Calculated properties

We ran r2SCAN+rVV10 on Mo substituting for Si at the coincidence interface of tetragonal MoSi2(110) with two sheets of graphene (most stable site, one antisite atom per 0.71 nm², matched at 4:13 surface cells, rotated by 13.9°, graphene strained by 2.1% and 1.8%) (remark: an idealized interface, with no sites tried inside the graphene) and found that its nearest-neighbor Mo-C distance from the antisite atom is 2.46 Å, its nearest-neighbor Mo-Si distance from the antisite atom is 2.69 Å, its distance from the Mo antisite atom to the nearest other Mo atom is 2.81 Å, its Bader charge on the Mo antisite atom is 0.63 e, its μ_Hirshfeld of the Mo antisite is 0.00 μ_B and its V_Voronoi of the Mo antisite atom is 15.2 Å^3.